Simulation summary

At the r2SCAN meta-GGA level, a (112̄0)-oriented CdSn₂As₂ surface in R3̄m, rhombohedral (film thickness 8.1 Å) shows a density of electronic states g(E) within roughly 0.2 eV on either side of the Fermi level of 0.227 states/eV per atom.

At the DFT (PBEsol) level, a (101̄1)-oriented Ru₄Ir surface in R3̄m, rhombohedral (film thickness 6.9 Å) shows a density of electronic states g(E) within roughly 0.2 eV on either side of the Fermi level of 1.325 states/eV per atom.

According to HSE06 hybrid DFT, a (112̄0) thin film of Y₂PtTe (approximately 12 Å thick, indexed in the ordered unit cell, with Ir on the outermost Pt sites) (remark: doubtful: the average over energy may be far from the value at the Fermi level itself, and can even change the other way) has a density of electronic states g(E) within roughly 0.2 eV on either side of the Fermi level of 0.294 states/eV per atom.

According to r2SCAN+SOC, a (101)-oriented Au₂Sn surface in I4/mmm, tetragonal (film thickness 10.2 Å) has a density of electronic states g(E) within roughly 0.2 eV on either side of the Fermi level of 0.343 states/eV per atom.

At the HSE06 hybrid DFT level, a (112̄0)-oriented V₄AuC₂S surface in P6̄m2, hexagonal (film thickness 4.5 Å) shows a density of electronic states g(E) within roughly 0.2 eV on either side of the Fermi level of 0.361 states/eV per atom.

At the HSE12 level, Ti₃S in Cmcm, orthorhombic shows a density of electronic states g(E) within roughly 0.2 eV on either side of the Fermi level of 0.326 states/eV per atom.

At the r2SCAN+rVV10 level, a (110)-oriented CrIr₅ surface in P4/mmm, tetragonal (film thickness 3.8 Å) (remark: doubtful: the cells may be in different spin or electronic states, so their differences needn't come from the stated change) shows a density of electronic states g(E) within roughly 0.2 eV on either side of the Fermi level of 1.717 states/eV per atom.

According to DFT (PBEsol), Au₃Ag₄ in C2/m, monoclinic has a density of electronic states g(E) within roughly 0.2 eV on either side of the Fermi level of 0.265 states/eV per atom.